Calculated properties

According to HSE06 on r2SCAN geometries, an In atom (neighbours O at 2.07, 2.13, 2.19, 2.20, 2.20 and 2.45 Å; nearest metal Zn at 2.93 Å; 4.3 Å from the defect) at interstitial H (charge 0; as H on metal; nearest metals Zn at 1.8 Å, Zn at 2.0 Å, In at 2.3 Å, Ga at 2.7 Å and Ga at 3.1 Å) in amorphous InGaZnO$_4$ quenched at 270 K/ps (remark: a learned potential made the glass; this method's Ga and In couplings were 30 to 70% too small in two measured radicals; the isotropic part lacks core polarization; this form is never the stable one in HSE06) has an isotropic hyperfine interaction with the indium-115 nucleus of -57.1 MHz, a smallest-magnitude principal value of the ¹¹⁵In hyperfine tensor of -51.4 MHz, an intermediate-magnitude principal value of the ¹¹⁵In hyperfine tensor of -59.7 MHz and a ¹¹⁵In HFCC (largest-magnitude principal component) of -60.3 MHz.